DFT results

trigonal ordered Mg$_{0.375}$Zn$_{0.625}$S$_{0.75}$Te$_{0.25}$ in P3m1
functional: vdW-DF2
remark: doubtful: it includes the strain energy of another functional's geometry
formation energy per atom: -1.07 eV/atom

CaS2O7 in P-1
functional: SevenNet-l3i5 (machine-learned potential)
formation energy per atom: -1.80 eV/atom

hexagonal TiW$_{2}$AlC$_{2}$ in P6$_{3}$/mmc
functional: PBEsol
formation energy per atom: -0.45 eV/atom

trigonal YAlI in P$\bar{3}$m1
functional: LDA
remark: doubtful: it includes the strain energy of another functional's geometry
formation energy per atom: -1.23 eV/atom